DFT (r2SCAN) predicts that Tc3Al (Fm-3m) has a bulk modulus of 269 GPa.